DFT results

Task: estimate the PET-OMat-S (machine-learned potential) result for a neutral vacancy on the lanthanum sublattice (V(La)) in LaN₂ in I4/mmm (24-atom cell, La-rich).
Answer: defect formation energy 4.42 eV

Q: What does r²SCAN give for the (001) face of Ni₆PdCo₂ in C2/m (14.2 Å film) (remark: doubtful: it includes the strain energy of another functional's geometry)?
A: The surface energy is 2.67 J/m².

Task: estimate the PET-OMat-S (machine-learned potential) result for AZTS in Pmc2₁.
Answer: volume 23.7 Å³ per atom

Task: estimate the PBEsol result for the (001) face of Co₃FeGe in Cmcm (5.9 Å film).
Answer: work function 4.90 eV

Q: What does r2SCAN+rVV10 give for a neutral vacancy on the nickel sublattice (V(Ni)) in Al₄CuNi₃ in Im-3m (32-atom cell)?
A: The density of states within about 0.4 eV of the Fermi level is 0.338 states/eV per atom.

Task: estimate the PBEsol result for neutral antisite titanium on the niobium sublattice (Ti(Nb)) in Co₃NbTi₂ in Imma (24-atom cell, from the pure elements).
Answer: defect formation energy -0.30 eV

Task: estimate the PBEsol result for the (100) face of Ru₃W in I4/mmm (7.6 Å film).
Answer: surface energy 3.49 J/m²

Q: What does HSEsol give for aluminum-site zinc (Zn(Al)) in tetragonal AlPt₃ in P4/mbm (25% Zn)?
A: The density of states within about 0.4 eV of the Fermi level is 0.441 states/eV per atom.

Task: estimate the r²SCAN result for S substituting for Te in LaAgSeTe in P21/c (1 in 8).
Answer: lattice constant a 6.903 Å, lattice constant b 7.970 Å, lattice constant c 7.846 Å, mean distance from the doped site to its 3 nearest neighbours 2.608 Å and change in volume per atom -0.991 %

Task: estimate the r²SCAN result for N substituting for O (next to 2 Ta) in Sr3Ta2TiO9 in P-3m1 (3.7% N).
Answer: lattice constant a 5.648 Å, lattice constant c 6.923 Å, mean distance from the doped site to its 2 nearest neighbours 1.968 Å and change in volume per atom -0.027 %

Q: What does MACE-MPA-0 (machine-learned potential) give for ZrLaSbO₆ in P312?
A: The lowest optical phonon at the zone centre (negative if imaginary) is 92.95 cm⁻¹.

Q: What does r²SCAN give for the (11-20) face of Cu₂Ni₃Ru₂ in R3m (6.4 Å film) (remark: doubtful)?
A: The surface energy is 2.28 J/m².

Task: estimate the HSE06+D3(BJ) result for a sheet of Sb2SSeTe in C2/m (2 layers).
Answer: calculated band gap 0.57 eV

Q: What does HSE06 give for a neutral vacancy on the phosphorus sublattice (V(P)) (site 2 of 3) in Cu₃AgSr₂P₄ in P-4m2 (30-atom cell)?
A: The density of states within about 0.4 eV of the Fermi level is 0.277 states/eV per atom.

Task: estimate the r2SCAN+D3(BJ) result for Pt₃SnSSe₇ in P3m1.
Answer: lattice constant a 3.730 Å and lattice constant c 21.93 Å

Q: What does HSE06 give for the (001) face of ZrTl₂Br₆ in C2/m (12.2 Å film)?
A: The mean distance to the nearest neighbour is 2.781 Å, the distance between the film's outermost nuclei is 10.39 Å and the shortest distance between two atoms is 2.567 Å.